Computed values

[optB88-vdW//rev-vdW-DF2] NH2N* → NHN* + H* on Pt(111) (remark: the same calculation in rev-vdW-DF2 missed its lab check): activation barrier from the adsorbed reactant = 0.85 eV
[DFT (r2SCAN)] InP [F-43m], ordered alloy formed by replacing 1 out of every 8 In atoms with Y, F-43m In7YP8 cell, zero net charge, [111] tensile loading, transverse and shear stresses relaxed (remark: not checked against measurements; earlier instabilities weren't tested): ideal tensile strength (first peak of the true stress) = 10.7 GPa, engineering tensile strain at the peak stress = 15.8 %, change in the ideal tensile strength from the pure host's = -15.0 %
[DFT (r2SCAN)] ZrO2 in the tetragonal P42/nmc phase with 6.25% calcium and 12.5% niobium substitution on the cation sublattice, zero stress, one Zr26Nb4Ca2O64 special quasirandom structure (SQS) (remark: the same calculation in r2SCAN+rVV10 missed its lab check; the tetragonal cell is distorted, and is tetragonal only on average; the cell is held, and may deform if free; linear only in small fields; functionals disagree widely): mean static permittivity (at fixed strain) = 53.7, lowest principal static permittivity (at fixed strain) = 19.1, middle principal static permittivity (at fixed strain) = 60.1, highest principal static permittivity (at fixed strain) = 81.8
[rev-vdW-DF2] elementary step HCOOH* ⟶ COOH* + H* on a Ru(10-15) surface precovered with 2,3-dimethylbutadiene at 1.2 nm⁻², 1.69 nm² cell, dmbd: 2,3-dimethylbutadiene (remark: this method missed its lab check on clean surfaces' barriers; an adsorbed state may be short-lived): activation barrier from the adsorbed reactant = 0.48 eV